Simulation summary

r2SCAN predicts that enargite-type Cu3PS4 (+1.6% biaxial strain parallel to (001), zero out-of-plane strain) (remark: doubtful) has a mean clamped-ion dielectric constant of 8.623 and an orientationally averaged refractive index in the long-wavelength limit of 2.936.

r2SCAN predicts that BeZnCd4S6 (space group Cm) has a mean clamped-ion dielectric constant of 5.388 and an orientationally averaged refractive index in the long-wavelength limit of 2.321.

r2SCAN+D3(BJ)-ATM gives ScAsS3 (space group R3c, No. 161) a mean clamped-ion dielectric constant of 6.775 and an orientationally averaged refractive index in the long-wavelength limit of 2.603.

GAM predicts that HgNaSbSe4 (space group I-4, No. 82) (remark: doubtful) has a mean clamped-ion dielectric constant of 5.988 and an orientationally averaged refractive index in the long-wavelength limit of 2.447.

EV93 gives Nb6AgNaO16 (space group C2, No. 5) a mean clamped-ion dielectric constant of 5.698 and an orientationally averaged refractive index in the long-wavelength limit of 2.387.

PBEsol predicts that CuLi4NBrCl (space group Imm2, No. 44) ((010) plane strained biaxially by -1%) (remark: doubtful) has a mean clamped-ion dielectric constant of 4.807 and an orientationally averaged refractive index in the long-wavelength limit of 2.193.

r2SCAN+D3(BJ) predicts that GaBiAg2S4 (space group I-4, No. 82) (at the lattice parameters of Ag2BiGaSe4) has a mean clamped-ion dielectric constant of 6.731, an orientationally averaged refractive index in the long-wavelength limit of 2.595 and a refractive index difference n_e − n_o of 0.085.

PBEsol predicts that Cd4ZnS4Se (space group R3m) (+3.6% biaxial strain in the (0001) plane, other dimensions held) (remark: doubtful) has a mean clamped-ion dielectric constant of 6.863 and an orientationally averaged refractive index in the long-wavelength limit of 2.620.

PBEsol predicts that spinel In2CdO4 (space group Fd-3m, No. 227) ((110) plane strained biaxially by +1%) (remark: doubtful) has a mean clamped-ion dielectric constant of 5.120 and an orientationally averaged refractive index in the long-wavelength limit of 2.263.

PBEsol predicts that HfSiO4 (space group Pnc2, No. 30) (at the lattice parameters of SiGeO4) has a mean clamped-ion dielectric constant of 4.376 and an orientationally averaged refractive index in the long-wavelength limit of 2.092. Measurements on unstrained HfSiO4 (phase not stated) find an electronic permittivity of 3.8.

r2SCAN predicts that Sn2BaTl2Te4 (space group C2/m, No. 12) (remark: doubtful) has a mean clamped-ion dielectric constant of 12.24 and an orientationally averaged refractive index in the long-wavelength limit of 3.499.

PBEsol gives GaAsSSe3 (space group P1, No. 1) (remark: doubtful) a mean clamped-ion dielectric constant of 9.613 and an orientationally averaged refractive index in the long-wavelength limit of 3.100.

GAM gives LaSrNaBr6 (space group P3, No. 143) a mean clamped-ion dielectric constant of 4.094, an orientationally averaged refractive index in the long-wavelength limit of 2.023 and a refractive index difference n_e − n_o of 0.067.

r2SCAN gives SrPb2O2F2 (space group C2/m) a mean clamped-ion dielectric constant of 3.707 and an orientationally averaged refractive index in the long-wavelength limit of 1.925.

r2SCAN gives Lu2VAsO8 (space group I-4m2) a mean clamped-ion dielectric constant of 3.778, an orientationally averaged refractive index in the long-wavelength limit of 1.944 and a refractive index difference n_e − n_o of 0.157.

PBEsol predicts that ordered In0.2Al0.8Sb (space group Imm2, No. 44) ((001) plane strained biaxially by +3%) (remark: doubtful) has a mean clamped-ion dielectric constant of 13.44 and an orientationally averaged refractive index in the long-wavelength limit of 3.666.